| compound | space group | system | theory | calculated smallest valence-to-conduction band gap at the same k-point [eV] |
|---|---|---|---|---|
| SnSi2O6 | C2 | -2.4% biaxial strain in the (010) plane | DFT (PBE) | 3.514 |